[HSE06 with spin-orbit coupling] W2O5I2 (space group C2/m, monoclinic): Eg (HSE06+SOC) = 0.74 eV, VBM spin splitting (HSE06) = 0.000 meV, linear spin-splitting coefficient at the valence band maximum (HSE06) = 0.00 eV Å, Rashba contribution to the spin texture at the valence band edge (HSE06) = 0.00 %, HSE06 spin-splitting energy ΔE at the CBM = 0.000 meV, CBM k-linear spin-splitting strength (HSE06+SOC) = 0.00 eV Å